First-principles data

crystal & space group & system & theory & remark & work function [eV] \\
\hline
NbCu2 & P6/mmm & (11-20) surface, 10.6 Å film & mBEEF & - & 4.69 \\
Cu$_{4}$Ni$_{3}$ (001) & C2/m & 5.2 Å film & r²SCAN & - & 4.39 \\
Al$_{2}$NiPt & - & slab model of the (110) surface, about 8 Å thick, with Ga for the outermost Al & r²SCAN & - & 4.82 \\
NiSi$_{2}$Zr (100) & Cmcm & 9.2 Å film & HISS & - & 4.40 \\
Al$_{3}$CuNi$_{2}$Y$_{3}$ & - & slab model of the (10$\bar{1}$0) surface, about 12 Å thick (on the ordered crystal's own axes) & PBEsol+SOC & - & 3.12 \\
PtIn5 & I4/mcm & (110) surface, 3.5 Å film & HISS & - & 4.04 \\
AlSn4 & Ccce & (001) surface, 6.6 Å film & GGA-PBEsol & - & 4.17 \\
SbY$_{2}$ (100) & P4/nmm & 11.0 Å film & GAM & - & 3.23 \\
AuZn$_{2}$Zr & - & slab model of the (110) surface, about 9 Å thick, with Ag for the outermost Zn & r²SCAN & - & 4.27 \\
CuIn$_{4}$Ni & - & slab model of the (101) surface, about 7 Å thick ({111} on the underlying cubic axes), with Au for the outermost In & HISS & - & 4.87 \\
Au4Cu2Zn3 & C2/m & (010) surface, 7.6 Å film & HSE06 & - & 4.46 \\
CaCo$_{4}$Sn$_{6}$ & - & slab model of the (001) surface, about 9 Å thick (on the ordered crystal's own axes), with Ge for the outermost Sn & HSE12s & - & 4.84 \\
LaPd2Sn2 & C2/m & (110) surface, 13.0 Å film & HSE06 & - & 4.48 \\
CaPd2GeSi & I4mm & (100) surface, 8.4 Å film & GGA-PBEsol & - & 4.14 \\
AuNi$_{6}$Zn$_{5}$ (001) & P2/m & 18.7 Å film & r²SCAN+rVV10 & doubtful: the cell's symmetry or starting geometry may have kept it from a lower structure & 4.96 \\
BaAg2Ge2 & I4/mmm & (100) surface, 9.1 Å film & r²SCAN+SOC & - & 3.61 \\
MnPdS2 & R-3m & (10-10) surface, 3.6 Å film & GGA-PBEsol & - & 5.16 \\
GaMgRu & - & slab model of the (110) surface, about 14 Å thick, with In for the outermost Ga & SG4 & - & 4.19 \\
VW & - & slab model of the (001) surface, about 9 Å thick ({110} on the underlying cubic axes), with Hf for the outermost V & GGA-PBEsol & - & 4.70 \\
Au$_{2}$Cu$_{3}$InSn$_{6}$ (10$\bar{1}$0) & P$\bar{3}$m1 & 3.7 Å film & HSE12 & doubtful & 4.59 \\
WPt3 & P63/mmc & (0001) surface, 9.2 Å film & GGA-PBEsol & - & 5.45 \\
IrMo (110) & P4/mmm & 7.7 Å film & r²SCAN & - & 4.71 \\
AlHfIr$_{2}$Sr (100) & I$\bar{4}$m2 & 17.0 Å film & HSE06 & - & 3.51 \\
AlFe$_{2}$Zn (100) & I$\bar{4}$m2 & 3.6 Å film & GGA-PBEsol & - & 3.69 \\